- TiTaSi2 in Pmm2: DFT-LDA electronic density of states near the Fermi level (within about 0.2 eV) 0.401 states/eV per atom, Fermi velocity averaged over the Fermi surface 6.192 10⁵ m/s
- ordered Hf0.25Zr0.75O2 in P-4m2, +6.75% shear strain between [001] and [110]: DFT-LDA computed smallest valence-to-conduction band gap at the same k-point 4.096 eV
- La7Rh3 in P63mc, on the lattice of La7Ni3: DFT (PBE) ⟨d_NN⟩ 2.895 Å, ⟨d_NN⟩ (Rh site, 6-fold coordination) 2.953 Å
- InAlSb2 in P3m1, -1% uniaxial strain along [11-20]: DFT (PBEsol) effective mass of electrons 0.04 m0
- HfZrMn2Si2 in P-62m: DFT (PBE) mean atomic volume 15.4 Å³ per atom
- CdHgS2 in Pmn21: Stillinger-Weber (force field) mean atomic volume 25.0 Å³ per atom
- Ga4Al4NP7 in Cm: DFT-LDA formation energy -0.51 eV per atom
- ZrMo2N3 in P6322, +2.4% biaxial strain in the (11-20) plane: PET-OMat-S (machine-learned potential) mean atomic volume 11.1 Å³ per atom